{"formula": "LaPt5", "sg": "P6/mmm", "case": "+1.5% biaxial strain in the (0001) plane", "xc": "PW91", "calculated band gap [eV]": 0.0, "experiment": "unstrained LaPt5 (CaCu5 type, P6/mmm): band gap 0 eV (a metal, no gap)"}
{"formula": "Ag2Ge2O3", "sg": "R-3m", "case": "at 6 GPa", "xc": "PBEsol", "min. optical phonon freq. at Γ (imag. as negative) [cm^-1]": -131.1}
{"formula": "InLiO", "sg": "P4/mmm", "xc": "PBE", "bulk elastic modulus [GPa]": 68}
{"formula": "TaVP2", "sg": "C2", "case": "+1% biaxial strain in the (001) plane, other dimensions held", "xc": "r²SCAN", "calculated band gap [eV]": 0.0}
{"formula": "ordered Ge0.5Si0.5O2", "sg": "I4_1md", "case": "+1% uniaxial strain along [110], other dimensions held", "xc": "HSE06@PBE", "calculated band gap [eV]": 4.9}
{"formula": "YVN2Br2", "sg": "R3m", "xc": "PBE", "remark": "doubtful: it includes the strain energy of another functional's geometry", "heat of formation [eV/atom]": -1.3}
{"formula": "zinc-blende GaSb", "sg": "F-43m", "xc": "PBE0", "calculated minimum vertical band gap [eV]": 1.449, "experiment": "band gap 0.68 eV (300 K)"}
{"formula": "ordered GeS0.25Se0.75", "sg": "Pm", "xc": "vdW-DF-C09", "volume per atom [Å³/atom]": 22}
{"formula": "Ca2ZnMoO6", "sg": "I4/m", "case": "on the lattice of Sr2ZnMoO6", "xc": "HSE06@PBE", "calculated band gap [eV]": 4.2}
{"formula": "MoP", "sg": "P6_3/mmc", "case": "started as P63/mmc", "xc": "LDA", "N(E) within ~0.4 eV of EF [states/eV per atom]": 0.421}
{"formula": "GdHgAl", "sg": "P63/mmc", "case": "on the lattice of GdHgPb", "xc": "PBE", "remark": "doubtful", "N(E) within ~0.2 eV of EF [states/eV per atom]": 1.228, "spin polarisation near the Fermi level [%]": -30.62}
{"formula": "VFeS2F2", "sg": "Pmm2", "case": "at 8 GPa", "xc": "rev-vdW-DF2", "volume per atom [Å³/atom]": 13}
{"formula": "Ag2Al3", "sg": "P-3m1", "xc": "PBEsol", "volume per atom [Å³/atom]": 17}
{"formula": "ordered Sc0.5Al0.5N", "sg": "P3m1", "case": "+1.5% biaxial strain in the (0001) plane", "xc": "PBEsol", "calculated band gap [eV]": 3.0}
{"formula": "Ni2CuSn", "sg": "Amm2", "case": "at 1.5 GPa", "xc": "PBE", "a [angstrom]": 4.282, "b-axis lattice constant [angstrom]": 5.339, "length of lattice vector c [angstrom]": 9.318, "density [g/cm³]": 9.342, "nearest-neighbor distance averaged over all atoms [angstrom]": 2.570, "minimum first-shell distance around Cu [angstrom]": 2.478}
{"formula": "Mo4S4SeTe3", "sg": "Pm", "case": "+1% biaxial strain in the (001) plane", "xc": "r2SCAN+D3(BJ)", "directionally averaged hole effective mass (harmonic mean) [m0]": 1.061, "total energy per atom referenced to zero strain [meV atom⁻¹]": 2.709, "mean in-plane normal stress in the tension-positive convention [GPa]": 2.093}